{"compound": "TiMoCAs", "space_group": "P-6m2", "method": "HSE06 hybrid DFT", "heat of formation [eV/atom]": -0.7}
{"compound": "Sr3Ag2Mg2P4", "space_group": "P-3m1", "method": "HSE06 hybrid DFT", "theoretical energy gap [eV]": 0.8}
{"compound": "PdAu4Sn", "space_group": "C2/m", "system": "+2.25% biaxial strain in the (010) plane, other dimensions held", "method": "SevenNet-l3i5 (machine-learned potential)", "lowest Γ-point phonon frequency excluding acoustic modes (imaginary reported as negative) [1/cm]": 20.33}
{"compound": "CsCdP", "space_group": "P-6m2", "method": "DFT (PBEsol)", "lowest Γ-point phonon frequency excluding acoustic modes (imaginary reported as negative) [1/cm]": 60.14}